DFT results

At the DD-PBE0 on HSE06 geometries level, an aluminum-vacancy complex in carbon in Fd-3m (charge -2, spin 1/2, about C2h symmetry, nucleus: C with 4 C at 1.53 to 1.55 Å, 2.44 Å from the atom with the most spin, mean of 4 alike) shows an isotropic ¹³C hyperfine coupling constant of 8.84 MHz, a dipolar part of the ¹³C hyperfine interaction, (A∥ − A<sub>iso</sub>)/2 of 1.87 MHz and a site spin magnetisation (Voronoi-cell integration) of 0.013 electrons.

According to HSE06 hybrid DFT, an interstitial hydrogen atom neighboring a carbon antisite on the silicon site in zinc blende silicon carbide (3C polytype, charge 0, spin 1/2, about C3v symmetry, nucleus: C with 1 C at 1.57 Å and 3 Si at 1.90 to 1.95 Å, 1.57 Å from the atom with the most spin, mean of 3 alike) has an isotropic ¹³C hyperfine coupling constant of -13.6 MHz, a dipolar part of the ¹³C hyperfine interaction, (A∥ − A<sub>iso</sub>)/2 of 1.70 MHz, a site spin magnetisation (Voronoi-cell integration) of 0.014 electrons, a N<sub>s</sub>↑ − N<sub>s</sub>↓ in the atom's PAW sphere of -0.002 electrons and a net p-electron spin within the atom's projector augmented-wave sphere of -0.006 electrons.